Calculations on a 2D slab of monoclinic MoS₂TaTe₂ (Pm, no. 6) (3 layers) with rVV10 yield an electronic density of states near the Fermi level (within about 0.2 eV) of 0.697 states/eV per atom. Calculations on a (112̄0) slab of CrLiSe₂ (about 7 Å thick ({110} on the underlying cubic axes), with Na for the outermost Li) with PBEsol yield an electronic density of states near the Fermi level (within about 0.2 eV) of 0.399 states/eV per atom, a spin polarisation near the Fermi level of 100 % and a maximum site-projected spin moment of 2.988 Bohr magnetons. Calculations on MgPt5Ag2 (I4/mmm) with HSE06 yield an electronic density of states near the Fermi level (within about 0.2 eV) of 0.574 states/eV per atom. Calculations on a (001) film of IrSbAs (about 9 Å thick (on the ordered crystal's own axes), with Bi for the outermost As) with r2SCAN yield an electronic density of states near the Fermi level (within about 0.2 eV) of 0.432 states/eV per atom. Calculations on the (010) surface of triclinic Ir₂MnNi₆ (P1̄, no. 2) (8.5 Å film) with HSE06 (remark: not the ground state) yield an electronic density of states near the Fermi level (within about 0.2 eV) of 0.313 states/eV per atom, a spin polarisation near the Fermi level of -29.97 % and a maximum site-projected spin moment of 3.995 Bohr magnetons. Calculations on the (110) surface of monoclinic Ni₅Pt₄ (C2/m, no. 12) (13.3 Å film) with PBEsol yield an electronic density of states near the Fermi level (within about 0.2 eV) of 1.577 states/eV per atom, a spin polarisation near the Fermi level of -58.38 % and a maximum site-projected spin moment of 0.845 Bohr magnetons. With PBEsol, we obtain for the (010) surface of La5IrGa2 (Pbam) (18.1 Å film) an electronic density of states near the Fermi level (within about 0.2 eV) of 1.131 states/eV per atom. With PBEsol, we obtain for the (100) surface of tetragonal Ni₂SnTi₂ (P4₂/mnm, no. 136) (13.5 Å film) an electronic density of states near the Fermi level (within about 0.2 eV) of 0.728 states/eV per atom.